Calculated properties

The reaction N-H* + WF6 → N-WF5* + HF (first ligand exchange) on α-cristobalite SiO2(101) with 4.9 NH2 per nm² (1.63 nm² cell) was studied in HSE06-D3(BJ)//r²SCAN+rVV10 with a ωB97M-V cluster correction (remark: r2SCAN+rVV10 missed its lab check on barriers; the surface is metastable, as it has a lower form), where its activation energy E$_{a}$ measured from the adsorbed state equals 0.84 eV, its transition state energy E$_{TS}$ referenced to the non-interacting reactants equals -0.08 eV, its activation energy of the back reaction from an intermediate equals 0.58 eV and its effective activation barrier E$_{eff}$ (maximum height of any state above any preceding state, desorption included) equals 1.08 eV.